fluorinated β-Ga2O3(010), with 11.6 F per nm², ligand transfer F* + PCl3 → Cl* + PFCl2, which hands Cl to a top Ga atom (originally bonded to 3 F and 2 O), 1.37 nm² cell by HSE06-D3(BJ)//r2SCAN+rVV10 (remark: r2SCAN+rVV10 missed its lab check on barriers; the surface is metastable, as it has a lower form) → barrier height measured from the adsorbed state 0.62 eV, energy of the TS referenced to the separated reactants -0.20 eV, transition-state energy relative to the adsorbed products 0.94 eV
(01-12) surface of α-AlF₃ at its hexacoordinate site, reaction Al* + 3 F* + 3 HI(g) → Al vacancy + AlI3(g) + 3 HF(g) at a top Al atom (originally bonded to 6 F), cell area 1.92 nm² by r2SCAN+rVV10 (remark: this method missed its lab check on which materials etch) → energy change of the overall reaction per etched atom 6.72 eV
As on Se's site in free-standing monolayer 1T-HfSe2 by dielectric-dependent range-separated hybrid r2SCAN (remark: depends on the cell's size; a charge is only barely stable; such values missed their lab check) → (+2/+1) defect level above the top of the valence band 0.02 eV, (+2/+1) defect level below the bottom of the conduction band 2.03 eV, vacuum-aligned ε(+2/+1) -6.47 eV
LiF (space group Fm-3m), in shear on (001) along [110], other stresses relaxed by r²SCAN → relative volume change at 21% shear strain 1.4 %, relative volume change at 23.3% shear strain 2.2 %, relative volume change at 24.5% shear strain 2.6 %, relative volume change at 26.2% shear strain 3.3 %, relative volume change at 28% shear strain 4.2 %
inward H diffusion at Mo(100), 1.3 hydrogen atoms nm⁻², surface to subsurface (depth ≤ 2.15 Å), most stable site in each region by rev-vdW-DF2 (remark: this method missed its lab check) → ZPE-uncorrected overall barrier 1.33 eV
wz-AlN:Mg,W with 25% Mg and 8.33% W as percentages of all cation sites, stress-free, one Al₃₂Mg₁₂W₄N₄₈ SQS, most favourable unconstrained ferroelectric reversal path identified in a cell of 48 f.u. by r2SCAN+rVV10 (remark: not checked against measurements) → polarization switching barrier 81.1 meV per formula unit
ZrCl₄ on the fully Ge–H terminated Ge(110) surface, undissociated, 0.74 molecules/nm² by r2SCAN+rVV10 → shortest nonbonded Zr···H distance between adsorbate Zr and surface H 2.78 Å, largest change in Zr-Cl bond length on adsorption 0.011 Å
Ag(100) slab, initially bare, with F surface coverage of 9.0 atoms per square nanometre, cell area 1.33 nm² by RPBE//r2SCAN+rVV10 (remark: r2SCAN+rVV10 missed its lab check on level shifts) → surface work function 6.62 eV, ΔΦ relative to the unmodified surface 2.58 eV
monoclinic zirconium dioxide, Cl-C pair (Cl_O–C_O), charge -2, spin 1/2, on the O site with 4 Zr at a mean 2.21 Å and the O site with 3 Zr at a mean 2.09 Å, about C1 symmetry, nucleus: Zr with 7 O at 2.06 to 2.29 Å, 5.55 Å from the atom with the most spin by PBEsol on HSE06 geometries (remark: hardly checked against measurements for such a metal; much of the isotropic part may be the PAW potential's error; the isotropic part is numerically unsure by about 3 MHz; the orbital term is left out, and may be large; the isotropic part lacks core polarization) → ⁹¹Zr Fermi contact term A_iso -6.25 MHz
hydrogen-terminated silicon (100)-(2×1) with one hydrogen atom at each end of every dimer, band of the bend of CH bonded to two C and Hf (the 6th highest in wavenumber of 6 such; 2 modes per cell) at the reacting site after the step Si-H* + Hf(MeCp)2Me(OMe) → Si-Hf(MeCp)2(OMe)* + CH4, simulation cell of 1.2 nm² by r2SCAN+rVV10 (remark: not checked against measurements; the product may have lower forms) → absolute IR intensity A per cell (E-field perpendicular to the surface) 8.5 km/mol
wurtzite aluminum nitride, Al-site Pd, charge -1, spin 1, about Cs symmetry, nucleus: Al with 4 N at 1.84 to 1.90 Å, 3.17 Å from the atom with the most spin, mean of 2 alike by HSE (remark: the isotropic part lacks core polarization) → smallest-magnitude principal component of A(²⁷Al) -4.44 MHz, aluminum-27 A-tensor principal value ranked second by magnitude -5.30 MHz, largest-magnitude principal component of A(²⁷Al) -5.80 MHz
Ir(111)-O(2×2) at θ_O = 1/4 ML in fcc sites, after 11.8 nm⁻² of F adsorb, cell area 1.02 nm² by r2SCAN+rVV10 (remark: a rebuilt layer, which a real surface needn't reach; r2SCAN+rVV10's magnetism here may be an artefact; this method missed its lab check on level shifts) → surface work function 8.63 eV, ΔΦ relative to the unmodified surface 2.87 eV
a 5-atom Ag cluster on α-cristobalite SiO2(101) with 2.4 OSiMe3 and 2.4 OH per nm², lowest form found, unreacted with the surface by rev-vdW-DF2 (remark: the same calculation in r2SCAN+rVV10 missed its lab check; an atom lies within the surface; may include a change of the surface itself; the program warned about an electronic state; a cluster changed between flat and heaped in this method; the flat form isn't level) → E_b = [n E_adatom/slab − E_cluster/slab − (n − 1) E_slab]/n 1.14 eV, energy to remove one atom from the cluster as an isolated adatom 1.26 eV
a-InGaZnO (In:Ga:Zn = 4:1:1), O atom (neighbours In at 2.10 Å (which has 6 O), In at 2.13 Å (6 O), In at 2.18 Å (5 O), In at 2.39 Å (4 O); 3.07 Å from the defect) at an O vacancy (charge 0; the missing O was bonded to 4 In; nearest metals In at 1.9 Å, In at 2.2 Å, In at 2.3 Å, In at 2.7 Å and In at 3.9 Å) by r2SCAN ΔSCF (remark: not checked against measurements; a learned potential made the glass) → O 1s core-level binding energy shift relative to the O average in the defect-free film -0.47 eV
a free-standing (-111) film of 6 cation layers cut from monoclinic (P21/c) HfO2, with 2 H2O taken up on each face, doped with 1 Al for Hf and 1 interstitial H per 44 Å² cell, dopants in the second cation layer by LDA on r2SCAN+rVV10 geometries (remark: the same calculation in r2SCAN+rVV10 missed its lab check) → E_seg (referenced to the film center, negative if favorable) -0.177 eV per Al
near-interface Si dangling bond with three O neighbours in SiO₂/Si(001) (model 4), 3.3 Å into the amorphous SiO2 from interface 1, total charge 0, reaction: Si• + HF → Si-F + H by RPBE (remark: one path at one site in one model; the released atom ends up bonded, not free; the reactants have a lower arrangement; not checked against measurements) → initial-state energy on the reaction path, measured from the bare neutral dangling bond and isolated HF 0.34 eV